Crystal, Case, Theory, Remark, A_iso(⁶⁹Ga) [MHz], Dipolar hyperfine coupling T(⁶⁹Ga) (A∥ = A_iso + 2T) [MHz]
wurtzite GaN, "Fe at the Ga position complexed with Sc at the Ga position, charge 0, spin 5/2, about C1 symmetry, nucleus: Ga with 4 N at 1.93 to 1.96 Å, 3.24 Å from the atom with the most spin", PBEsol on HSE06 geometries, the isotropic part lacks core polarization, 11.5, 1.23